Crystal & Space group & Case & Functional & Remark & Result \\
\hline
Ba2AlNbO6 & Fm-3m & - & r2SCAN with HSE06 band edges & only lower bounds & p-type doping limit above the VBM 1.74 eV; n-type Fermi-level limit below the conduction band edge 0.30 eV \\
CaLa2N & R-3m & - & r2SCAN+rVV10 & - & calcium electric field gradient (Vzz) -1.40 ×10²¹ V/m²; electric field gradient asymmetry η at the calcium nucleus 0.00; unsigned quadrupole coupling constant (QCC) of Ca 1.38 MHz; highest nuclear quadrupole resonance frequency of calcium 0.296 MHz; lanthanum electric field gradient (Vzz) 0.04 ×10²¹ V/m²; nitrogen electric field gradient (Vzz) -0.11 ×10²¹ V/m² \\
Nb3Cr on amorphous SiO2 & - & - & r2SCAN & a learned potential made the glass & work per unit area to separate the interface without relaxation 2.246 J/m^2 \\
Cr2Rh8Pt & C2/m & - & r2SCAN + spin-orbit coupling & - & orbital moment per Cr atom for M ∥ [0.83 0 1] 0.012 μB; m_orb(Cr) for M ∥ b 0.017 μB \\
Ba2FeInO5 & Cmc21 & - & r2SCAN+U & - & rms vibrational amplitude of barium along a single axis at T = 0 K 0.037 Å; rms vibrational amplitude of iron along a single axis at T = 0 K 0.041 Å; rms vibrational amplitude of indium along a single axis at T = 0 K 0.035 Å; rms vibrational amplitude of oxygen along a single axis at T = 0 K 0.060 Å \\
NaAg2OsCl8 & P2/m & - & r2SCAN+rVV10 & - & silver electric field gradient (Vzz) 2.29 ×10²¹ V/m²; electric field gradient asymmetry η at the silver nucleus 0.12 \\
Zr2TiSi2 & P4/mbm & - & r2SCAN & - & TCW -191 K \\
L-Mg2NF & - & S-for-F substitution (S_F), growth conditions giving the lowest defect formation energy & r2SCAN with HSE06 band edges & further charges may be stable & formation energy at the VBM for charge state 0 3.17 eV; formation energy at the VBM for charge state -1 4.58 eV \\
Pt2Te & P6_3/mmc & - & r2SCAN & - & platinum electric field gradient (Vzz) -11.3 ×10²¹ V/m²; electric field gradient asymmetry η at the platinum nucleus 0.00 \\
Mn4NiAl5 & P4/mmm & - & r2SCAN + spin-orbit coupling & - & magnetic anisotropy constant K 0.085 MJ/m³; magnetocrystalline anisotropy energy 0.018 meV per magnetic atom \\
Sb2Se2S & R-3m & electrons & r2SCAN + spin-orbit coupling & The undoped crystal's own electrons and holes change the coefficient by 10 μV/K or more up to 10¹⁸ per cm³ at 300 K, up to 10¹⁹ at 600 K and up to 10¹⁹ at 900 K, and the second set's often at heavier doping and lower temperature too. Those values, of which some even have their sign reversed, hang on the gap, and on giving electrons and holes the same relaxation time. r2SCAN usually makes a gap too narrow. HSE06 gives these bands a gap of 0.18 eV & maximum PF/τ at 600 K with a Seebeck coefficient of at least 100 μV/K in magnitude 7.7 ×10¹⁰ W/(m K² s) \\
Ge27.3Bi7.3O65.5 glass & - & - & r2SCAN & a learned potential made the glass & ε(0) 8.845 \\
LaMg3Ir2 & C2/m & - & r2SCAN & - & lanthanum electric field gradient (Vzz) 4.30 ×10²¹ V/m²; electric field gradient asymmetry η at the lanthanum nucleus 0.76; unsigned quadrupole coupling constant (QCC) of La 21.4 MHz; highest nuclear quadrupole resonance frequency of lanthanum 4.30 MHz \\
CoSi(100) (P2_13)/NbAs(001) (I4_1md) interface & - & - & r2SCAN+rVV10 & the work of separation and contact potential missed their lab checks & interface separation energy 2.18 J/m^2; Φ(film) − Φ(substrate) 0.14 eV \\
MgHfF6 & R-3 & electrons & HSE06 + spin-orbit coupling & - & Seebeck coefficient at 300 K and a carrier concentration of 1e+20 cm⁻³ -86 μV/K; Seebeck coefficient at 300 K and a carrier concentration of 1e+21 cm⁻³ -60 μV/K \\
NdPaSe4 & C2/m & - & r2SCAN+rVV10 & 4f levels left out & formation energy with SOC -1.755 eV per atom \\